DFT results

Cs5 Sb3 Sr2 [I4/mmm, #139] was studied in GGA-PBE, where its heat of formation equals -0.58 eV atom⁻¹. Ca1 Cd1 Cu2 O8 Sn4 [I4mm, #107] was studied in LDA (remark: doubtful: it includes the strain energy of another functional's geometry), where its heat of formation equals -1.49 eV atom⁻¹. Within WC, a Co1 F4 Li1(010) slab [P2$_1$/c, #14] (7.2 Å thick) (remark: not the ground state) is found to have an EA of 7.37 eV. Within SevenNet-l3i5 (machine-learned potential), Br1 K2 P1 Pb1 [Cmmm, #65] (remark: doubtful: it relaxed to a cell whose proportions differ from the given one's by over 8%) is found to have a cell volume per atom of 36.4 Å³/atom. Within WC, sulfur at the nitrogen position (S$_{\mathrm{N}}$) (next to 1 Al and 5 Sc) in Al1 N4 Sc3 [I4/mmm, #139] (1 out of 16) (remark: doubtful: it includes the strain energy of another functional's geometry) is found to have an energy of substitution of 2.14 eV. Hf1 S4 Zr1 [Pc, #7] was studied in GGA-PBE (remark: doubtful: it includes the strain energy of another functional's geometry), where its ΔE$_{mix}$ vs. Pca21 ZrS$_2$ and Pca21 HfS$_2$ equals 0.158 meV per atom. Within PET-OMat-S (machine-learned potential), gallium at the indium position (Ga$_{\mathrm{In}}$) in In1 Mo3 Se3 [P6$_3$/m, #176] (1 out of 4) is found to have an energy of substitution of 0.37 eV. Bismuth at the selenium position (Bi$_{\mathrm{Se}}$) (next to 3 Ta) in Se2 Ta1 Te2 W1 [P3m1, #156] (doped at 1 in 8, biaxially strained by +2% in the (0001) plane) was studied in LDA, where its DOS within ~0.4 eV of E$_F$ equals 0.428 states/eV per atom. Within GGA-PBE, a neutral germanium vacancy (V$_{\mathrm{Ge}}$) (next to 3 Si and 1 Sn) in Ge1 Si1 Sn2 [P3m1, #156] (supercell size: 32 atoms, reference: pure elements) (remark: doubtful: it includes the strain energy of another functional's geometry) is found to have a ΔE$_f$ of 1.24 eV. The (11-20) surface of GaP [R-3m] (3.9 Å film) was studied in PBE0@PBE, where its calculated E$_g$ equals 2.06 eV. Experimentally, bulk GaP (phase not stated) has a band gap of 2.25 eV (300 K, thermal band gap). Within GGA-PBE, selenium at the sulfur position (Se$_{\mathrm{S}}$) (next to 2 Hg and 2 Mn) in Hg2 Mn1 S3 [I-4m2, #119] (1 out of 12) (remark: doubtful: it includes the strain energy of another functional's geometry) is found to have an energy of substitution of 0.26 eV. Tantalum at the tin position (Ta$_{\mathrm{Sn}}$) in Mo1 S4 Sn1 [P-6m2, #187] (1 out of 4) was studied in GGA-PBE, where its calculated HOMO-LUMO energy gap ΔE$_{HL}$ equals 0.000 eV.